Simulation summary

- tetragonal ordered Ba2.5Sr0.5Zn2 (P4/mmm): r2SCAN reflectivity for light of wavelength 450 nm 63 %, reflectivity for light of wavelength 550 nm 58 %, reflectivity for light of wavelength 633 nm 59 %, reflectivity for light of wavelength 650 nm 59 %
- cubic MgPd2Sn (Fm-3m): r2SCAN wavelength at the reflectance minimum 520 nm, R at the reflectance dip 14 %
- tetragonal CaY2Sn9 (P4/mmm): r2SCAN average Bader volume per Ca atom 14.3 Å3, average Bader volume per Y atom 17.2 Å3, average Bader volume per Sn atom 29.4 Å3
- rhombohedral Ni3Rh3Pt (R-3): r2SCAN ΔHf 0.00 eV atom⁻¹
- monoclinic Ti4CN (P2_1/c): r2SCAN ħω_p 3.43 eV, RMS Fermi velocity 3.27 ×10⁵ m/s, bulk resistivity × electron mean free path 14.4 ×10⁻¹⁶ Ω m², lowest Drude plasma frequency 3.26 eV, ωp,max 3.52 eV, product of bulk resistivity and mean free path (ρ0λ) along the optimal axis 12.5 ×10⁻¹⁶ Ω m²
- MnAu8In2 (Immm): r2SCAN In 5p electron count per atom (filled states) 2.3, EF-referenced center of mass of the occupied In 5p partial DOS -3.93 eV
- NbCo (Cmcm): r2SCAN single-crystal elastic constant C11 285 GPa, single-crystal elastic constant C12 101 GPa, single-crystal elastic constant C13 156 GPa, single-crystal elastic constant C22 348 GPa, single-crystal elastic constant C23 141 GPa, single-crystal elastic constant C33 293 GPa
- tetragonal ordered CaAu2Sn0.5Ge1.5 (P-4m2): r2SCAN Ca 3d contribution to N(EF) in states per eV per Ca atom 0.25, Au 5d contribution to N(EF) in states per eV per Au atom 0.12, Sn 5s contribution to N(EF) in states per eV per Sn atom 0.080, Sn 5p contribution to N(EF) in states per eV per Sn atom 0.39, Ge 4s contribution to N(EF) in states per eV per Ge atom 0.059, Ge 4p contribution to N(EF) in states per eV per Ge atom 0.48